Simulation summary

Within vdW-DF-C09, cubic Ca3SrPo4 (space group Pm-3m) is found to have an elastic constant C44 of 15.36 GPa, a Poisson's ratio (Hill average) of 0.245, a longitudinal speed of sound in a polycrystal of 3.302 km/s, a transverse speed of sound in a polycrystal of 1.919 km/s and an elastic Debye temperature of 193.8 K. Within r²SCAN+D3(BJ), rhombohedral Ga3Se4 (space group R-3m) is found to have a density of 5.856 g/cm³, a mean distance to the nearest neighbour of 2.538 Å, a lattice constant a of 3.734 Å, a lattice constant c of 36.99 Å and a mean distance from the Ga site to its 6 nearest neighbours of 2.651 Å. orthorhombic In2ScS4 (space group Imma) was studied in TM, where its density of states within about 0.4 eV of the Fermi level equals 0.407 states/eV per atom. tetragonal InCuSb (space group I4mm) was studied in DFT (PBEsol), where its formation energy equals 0.2 eV/atom.